Calculated properties

formula, space group, system, functional, result
HfZrW₂Si₂, Amm2, on the lattice of HfTiW2Si2, r2SCAN, mean density of states in a window of roughly ±0.2 eV centred on E_F 0.461 states/eV per atom
PtPd₃Ni₄, I4/mmm, "+3% biaxial strain in the (001) plane, other dimensions held", TM, mean density of states in a window of roughly ±0.2 eV centred on E_F 1.374 states/eV per atom; electron spin polarization in an energy window around E_F -75.07 %; highest spin moment of any atom 0.842 μ_B
IrCu₆, C2/m, -, PBEsol, mean density of states in a window of roughly ±0.2 eV centred on E_F 0.540 states/eV per atom
Ta2GaSi, P63/mmc, -, SCAN, mean density of states in a window of roughly ±0.2 eV centred on E_F 0.534 states/eV per atom